Calculated properties

crystal  case  method  result
AlH(iPr-amd) adsorbed on Al/Cu-terminated θ-CuAl2(101)  iPr-amd: N,N'-diisopropylacetamidinate  rev-vdW-DF2  longest C-N bond length in the adsorbate 1.46 angstrom; intra-adsorbate Al–H bond length 1.71 angstrom
SiH3N(CH3)2 adsorbed on Si-terminated tetragonal MoSi2(112) precovered with 2.4 (CH3)3CN per nm²  1.65 nm² cell  rev-vdW-DF2  longest C-N bond length in the adsorbate 1.46 angstrom; intra-adsorbate N–Si bond length 1.73 angstrom; longest Si-H bond length in the adsorbate 1.50 angstrom